Simulation summary

HSE06 gives NbPdZn2 [P4/mmm] an energy of formation of -0.35 eV/atom. PBEsol predicts that Sr2ScO3Cl [P4/nmm] (+1.5% uniaxial strain along [110]) has a volume of 16.5 Å³/atom.